Computed values

Cu (Fm-3m), solute Bi on the (111) surface, unreconstructed, with the A step (close-packed, with a square microfacet), on the vicinal (557) surface with terraces 12.4 Å wide, one Bi per 7.6 Å of step, with Bi as an adatom on the terrace, in an fcc hollow by DFT (PBEsol) (remark: converged only to about 0.04 eV) -> change in the work function from the clean surface's -0.26 eV
Mo (Im-3m), solute Pb on the (110) surface, unreconstructed, with the step along [1-11], on the vicinal (5 4 -1) surface with terraces 11.5 Å wide, one Pb per 8.1 Å of step, with Pb in place of a top-layer Mo atom at the step's foot by DFT (PBEsol) (remark: the guest largely left this site as it relaxed; converged only to about 0.04 eV) -> change in the work function from the clean surface's 0.02 eV